r2SCAN+rVV10 predicts that NH2 adsorption on Si(100)-2×1 with a single Br on each atom of every dimer (coverage 0.85 per nm², intact) (remark: at best metastable, as a reacted form is lower in r2SCAN+rVV10; a bond of the surface opens) has a deformation energy of the substrate of 2.52 eV, an adsorbate distortion energy of 0.01 eV, an interaction energy (E_int) of the distorted fragments, adsorbate and surface of -4.02 eV, an E_ads,nl (nonlocal dispersion part of the adsorption energy) of -0.19 eV, a ΔE_ZPE on adsorption of 0.20 eV and a highest-frequency harmonic mode of the adsorbate of 3524 1/cm.
r2SCAN+rVV10 predicts that F2 on GaN(0001), top Ga atoms three-quarters NH2-terminated and one-quarter NH3-terminated (coverage 0.95 per nm², intact) (remark: the slab has an unscreened polarization field; at best metastable, as a reacted form is lower in r2SCAN+rVV10) has a deformation energy of the substrate of 0.01 eV, an adsorbate distortion energy of 0.02 eV, an interaction energy (E_int) of the distorted fragments, adsorbate and surface of -0.17 eV, an E_ads,nl (nonlocal dispersion part of the adsorption energy) of -0.06 eV, a ΔE_ZPE on adsorption of 0.00 eV and a highest-frequency harmonic mode of the adsorbate of 749 1/cm.
r2SCAN+rVV10 predicts that Pt(MeCp)Me3 adsorbed on amorphous HfO2 with 6.7 F per nm² (coverage 0.84 per nm², intact) (remark: one small patch, and a learned potential made the glass; the surface is metastable, as it has a lower form) has a deformation energy of the substrate of 0.11 eV, an adsorbate distortion energy of 0.06 eV, an interaction energy (E_int) of the distorted fragments, adsorbate and surface of -1.35 eV and an E_ads,nl (nonlocal dispersion part of the adsorption energy) of -0.67 eV.
r2SCAN+rVV10 gives ZnEt2 adsorbed on β-Si3N4(10-10) with 4.5 NH2 and 4.5 NH per nm² (coverage 0.76 per nm², intact) a deformation energy of the substrate of 0.30 eV, an adsorbate distortion energy of 0.43 eV, an interaction energy (E_int) of the distorted fragments, adsorbate and surface of -1.81 eV and an E_ads,nl (nonlocal dispersion part of the adsorption energy) of -0.51 eV.
r2SCAN+rVV10 gives MeOH adsorbed on fluorinated anatase TiO2(001), with 4.7 terminal F per nm² (coverage 0.78 per nm², intact) (remark: the real surface's reconstruction is left out) a deformation energy of the substrate of 0.75 eV, an adsorbate distortion energy of 0.05 eV, an interaction energy (E_int) of the distorted fragments, adsorbate and surface of -2.07 eV, an E_ads,nl (nonlocal dispersion part of the adsorption energy) of -0.24 eV, a ΔE_ZPE on adsorption of 0.08 eV and a highest-frequency harmonic mode of the adsorbate of 3505 1/cm.
r2SCAN+rVV10 predicts that Zr(NMe2)4 adsorbed on Ge(100)-(2×1), with one OH and one H on each dimer, and every OH on the same side of the row (coverage 0.78 per nm², intact) (remark: at best metastable, as a reacted form is lower in r2SCAN+rVV10) has a deformation energy of the substrate of 0.16 eV, an adsorbate distortion energy of 0.49 eV, an interaction energy (E_int) of the distorted fragments, adsorbate and surface of -1.98 eV and an E_ads,nl (nonlocal dispersion part of the adsorption energy) of -0.67 eV.